Calculated properties

Within ωB97M-V/SMD//B3LYP-D4 with no outer waters, aqueous-phase [Zn(S2O3)(H2O)5] (octahedral, singlet, ligand bound by 1 S; ligand, in any protonation state: thiosulfate) is found to have a partial charge on Zn from IAO population analysis of 1.51 e, a sum of IAO partial charges over the atoms of the S2O3 ligand of -1.65 e, an IAO group charge averaged over the water ligands of 0.03 e and a net atomic charge of the most positive H from IAO population analysis of 0.431 e.
Within ωB97M-V/SMD//B3LYP-D4 with no outer waters, aqueous-phase [Zn(C4H5NO4)(H2O)3] (octahedral, singlet, ligand bound by 1 amine N and 2 carboxyl O; ligand, in any protonation state: L-aspartate) is found to have a partial charge on Zn from IAO population analysis of 1.55 e, an intrinsic atomic orbital charge on the L-aspartate ligand of -1.74 e, an IAO group charge averaged over the water ligands of 0.06 e and a net atomic charge of the most positive H from IAO population analysis of 0.431 e.
Within ωB97M-V/SMD//B3LYP-D4 with no outer waters, aqueous [ZnCl2(H2O)2] (tetrahedral, singlet) is found to have a partial charge on Zn from IAO population analysis of 1.47 e, a mean q_IAO per Cl ligand of -0.81 e, an IAO group charge averaged over the water ligands of 0.07 e and a net atomic charge of the most positive H from IAO population analysis of 0.441 e.
Within ωB97M-V/SMD//B3LYP-D4 with no outer waters, the [Zn(OH)(H2O)5]⁺ cation in water (singlet state, octahedral geometry) is found to have a partial charge on Zn from IAO population analysis of 1.56 e, an IAO group charge averaged over the water ligands of 0.06 e, a net IAO charge on coordinated hydroxide of -0.84 e and a net atomic charge of the most positive H from IAO population analysis of 0.430 e.
Within ωB97M-V/SMD//B3LYP-D4 with no outer waters, aqueous [Zn(C2H3O2)(OH)(H2O)3] (trigonal bipyramidal, singlet, ligand bound by 1 carboxyl O; ligand, in any protonation state: acetate) is found to have a partial charge on Zn from IAO population analysis of 1.54 e, an intrinsic atomic orbital charge on the acetate ligand of -0.78 e, an IAO group charge averaged over the water ligands of 0.02 e, a net IAO charge on coordinated hydroxide of -0.83 e and a net atomic charge of the most positive H from IAO population analysis of 0.428 e.
Within ωB97M-V/SMD//B3LYP-D4 with no outer waters, [Zn(C6H5O7)(OH)(H2O)]2- in aqueous media (distorted trigonal bipyramidal, singlet, ligand bound by 1 alcohol OH and 2 carboxyl O, protonated at coordinated alcohol O; ligand, in any protonation state: citrate) is found to have a partial charge on Zn from IAO population analysis of 1.55 e, an intrinsic atomic orbital charge on the citrate ligand of -2.76 e, a net IAO charge on coordinated hydroxide of -0.83 e, a net charge of the inner-sphere water molecule in the intrinsic atomic orbital basis of 0.05 e and a net atomic charge of the most positive H from IAO population analysis of 0.429 e.
aqueous-phase [Zn(C2H4NO2)2(H2O)2] (octahedral, singlet, ligand bound by 2 amine N and 2 carboxyl O; ligand, in any protonation state: glycinate) was studied in ωB97M-V/SMD//B3LYP-D4 with no outer waters, where its partial charge on Zn from IAO population analysis equals 1.53 e, its mean intrinsic atomic orbital charge per glycinate ligand equals -0.82 e, its IAO group charge averaged over the water ligands equals 0.05 e and its net atomic charge of the most positive H from IAO population analysis equals 0.427 e.